{"compound": "Ag4Hg4V3O12(PO4)", "space_group": "C2", "method": "r2SCAN", "magnetic moment [Bohr magnetons per atom]": 0.00}
{"compound": "CsSbSe2", "space_group": "P2_1/c", "system": "Sn-on-Sb substitution (Sn_Sb)", "method": "derived from HSE06, and from the study of a defect (r2SCAN, against HSE06's band edges, with one trapped carrier's self-interaction removed)", "energy distance of the dopant acceptor level from the valence or conduction band edge, whichever is closer [eV]": 0.90}
{"compound": "NbWS3Cl", "space_group": "P3m1", "method": "HSE06+D3", "theoretical minimum direct band gap [eV]": 1.74, "theoretical band gap including spin-orbit coupling [eV]": 1.04, "crystallographic density Dx [g/cm³]": 6.48, "E_compound − E_competing phases [meV/atom]": 43}
{"compound": "Cr22VReO72", "space_group": "Pm", "method": "r2SCAN+rVV10", "crystallographic density Dx [g/cm³]": 3.19, "E_compound − E_competing phases [meV/atom]": 60, "atomisation energy per atom [eV atom⁻¹]": 4.80}
{"compound": "PaPdGa4Sn(001)", "space_group": "P4/mmm", "system": "sites: 2", "method": "RPA, on RPBE's structures", "RPA adsorption energy of CO [eV]": -0.52}
{"compound": "ordered CsIn0.5Ga0.5F3", "space_group": "R-3m", "method": "r2SCAN+rVV10", "crystallographic density Dx [g/cm³]": 4.67, "E_compound − E_competing phases [meV/atom]": 78, "atomisation energy per atom [eV atom⁻¹]": 4.05}
{"compound": "Y6MoO12", "space_group": "R-3", "system": "(0001) surface", "method": "r2SCAN", "ΔE_H* (anion site) [eV]": -0.50}
{"compound": "PbCdS2", "space_group": "R-3m", "method": "r2SCAN+rVV10", "bulk modulus B [GPa]": 72}
{"compound": "CaMgAl", "space_group": "Imma", "method": "r2SCAN", "surface energy for the energetically favored orientation and termination [J m⁻²]": 0.66, "electron work function for the energetically most favorable surface orientation and termination [eV]": 3.01, "aluminum share of the lowest-energy facet viewed down the surface normal [%]": 20}
{"compound": "BaYCuSe3", "space_group": "P2_1/m", "system": "H in an interstitial position (H_i)", "method": "r2SCAN, against HSE06's band edges", "donor depth below Ec [eV]": 0.42, "min(ET − EV, EC − ET) for the deepest defect level [eV]": 0.42, "acceptor transition level relative to the valence band maximum [eV]": 1.09}
{"compound": "CsBa3Nb4O13", "space_group": "P4/mmm", "method": "r2SCAN", "magnetic moment [Bohr magnetons per atom]": 0.00}
{"compound": "Ca3YO4", "space_group": "P4/mmm", "method": "r2SCAN", "bulk modulus B [GPa]": 128}
{"compound": "copper metagermanate(10-10)", "space_group": "P-62m", "method": "r2SCAN+U+rVV10", "surface energy [J m⁻²]": 0.25}
{"compound": "Ni3BeSi2", "space_group": "P2_12_12_1", "method": "r2SCAN", "formation energy from the elements [eV atom⁻¹]": -0.52}
{"compound": "Ca4SbSe3", "space_group": "Immm", "method": "r2SCAN+rVV10", "magnetic moment [Bohr magnetons per atom]": 0.00}
{"compound": "W2Co(100)", "space_group": "P4_2/mnm", "method": "r2SCAN", "work function [eV]": 4.73}
{"compound": "Li3IrPd4Zn4In4(111)", "space_group": "Fm-3m", "method": "r2SCAN+rVV10", "surface energy [J m⁻²]": 1.15}
{"compound": "CuInGaO4", "space_group": "P2_1/m", "method": "r2SCAN", "magnetic moment [Bohr magnetons per atom]": 0.00}
{"compound": "LuCo2B2", "space_group": "I4/mmm", "method": "r2SCAN", "formation energy from the elements [eV atom⁻¹]": -0.54}
{"compound": "Ba4Zn5As4O3(610)", "space_group": "Pmna", "method": "r2SCAN", "remark": "perhaps lowered by a distortion", "surface energy [J m⁻²]": 0.70}
{"compound": "BaIn2O4", "space_group": "Fd-3m", "method": "r2SCAN, harmonic", "r2SCAN-calculated lowest optical vibrational frequency at Γ (minus sign for imaginary modes) [cm^-1]": 100, "r2SCAN wavenumber of the highest optical mode at Γ excluding the non-analytical term [cm^-1]": 598, "lowest wavenumber of the cell-doubling phonons calculated with r2SCAN (negative if imaginary) [cm^-1]": 41, "r2SCAN most negative phonon frequency (0 if no imaginary modes) [cm^-1]": 0, "max. phonon freq. (r2SCAN) [cm^-1]": 598, "phonon DOS centroid (r2SCAN) [cm^-1]": 278}
{"compound": "MnVW4Se12", "space_group": "Amm2", "method": "r2SCAN+rVV10", "theoretical electronic band gap [eV]": 0.00}
{"compound": "LiCu3O4", "space_group": "P2/m", "method": "r2SCAN", "crystallographic density Dx [g/cm³]": 5.35, "E_compound − E_competing phases [meV/atom]": 25, "atomisation energy per atom [eV atom⁻¹]": 4.08, "density of states at the Fermi level [per eV per atom]": 0.26}
{"compound": "CoAl3O6", "space_group": "R-3c", "method": "r2SCAN+U", "crystallographic density Dx [g/cm³]": 4.60, "E_compound − E_competing phases [meV/atom]": 25}